DFT results

Al5Ni2Zr [I4/mmm]
functional: r2SCAN
mean linear CTE at 300 K: 10.6 10⁻⁶/K
average linear CTE (300–1000 K): 11.6 10⁻⁶/K
fully quasi-harmonic thermal expansion coefficient at 300 K: 11.1 10⁻⁶/K
electronic contribution to the CTE: 0.1 10⁻⁶/K
average Gruneisen parameter at 300 K: 1.60
(∂P/∂T)_V at 300 K: 4.1 MPa/K

V2SrO6 [Pnma]
functional: r2SCAN
mean linear CTE at 300 K: 11.2 10⁻⁶/K
average linear CTE (300–1000 K): 12.4 10⁻⁶/K
fully quasi-harmonic thermal expansion coefficient at 300 K: 12.1 10⁻⁶/K
average Gruneisen parameter at 300 K: 1.02
(∂P/∂T)_V at 300 K: 2.5 MPa/K
zero-point volume expansion: 0.69 % of volume

wolframite TaInO4 [P2/c]
functional: r2SCAN
mean linear CTE at 300 K: 4.1 10⁻⁶/K
average linear CTE (300–1000 K): 5.3 10⁻⁶/K
fully quasi-harmonic thermal expansion coefficient at 300 K: 4.1 10⁻⁶/K
average Gruneisen parameter at 300 K: 0.88
(∂P/∂T)_V at 300 K: 2.3 MPa/K
zero-point volume expansion: 0.55 % of volume

W2N [P63/mmc]
functional: r2SCAN
mean linear CTE at 300 K: 4.7 10⁻⁶/K
average linear CTE (300–1000 K): 5.4 10⁻⁶/K
fully quasi-harmonic thermal expansion coefficient at 300 K: 4.8 10⁻⁶/K
average Gruneisen parameter at 300 K: 1.80
(∂P/∂T)_V at 300 K: 5.2 MPa/K
zero-point volume expansion: 0.35 % of volume

MgIn2S4 [Fd-3m]
functional: r2SCAN
mean linear CTE at 300 K: 8.6 10⁻⁶/K
average linear CTE (300–1000 K): 9.4 10⁻⁶/K
fully quasi-harmonic thermal expansion coefficient at 300 K: 8.9 10⁻⁶/K
average Gruneisen parameter at 300 K: 1.10
(∂P/∂T)_V at 300 K: 1.8 MPa/K
zero-point volume expansion: 0.52 % of volume

Y7LaO12 [C2/c]
functional: r2SCAN
mean linear CTE at 300 K: 6.6 10⁻⁶/K
average linear CTE (300–1000 K): 7.7 10⁻⁶/K
fully quasi-harmonic thermal expansion coefficient at 300 K: 6.8 10⁻⁶/K
average Gruneisen parameter at 300 K: 1.28
(∂P/∂T)_V at 300 K: 2.8 MPa/K
zero-point volume expansion: 0.60 % of volume

Sc3MgN [Pm-3m]
functional: r2SCAN
mean linear CTE at 300 K: 8.5 10⁻⁶/K
average linear CTE (300–1000 K): 9.4 10⁻⁶/K
fully quasi-harmonic thermal expansion coefficient at 300 K: 8.7 10⁻⁶/K
electronic contribution to the CTE: -0.1 10⁻⁶/K
average Gruneisen parameter at 300 K: 1.19
(∂P/∂T)_V at 300 K: 2.4 MPa/K

Ba2ZnTeO6 [Fm-3m]
functional: r2SCAN
mean linear CTE at 300 K: 13.0 10⁻⁶/K
average linear CTE (300–1000 K): 14.3 10⁻⁶/K
fully quasi-harmonic thermal expansion coefficient at 300 K: 14.2 10⁻⁶/K
average Gruneisen parameter at 300 K: 2.01
(∂P/∂T)_V at 300 K: 5.0 MPa/K
zero-point volume expansion: 0.77 % of volume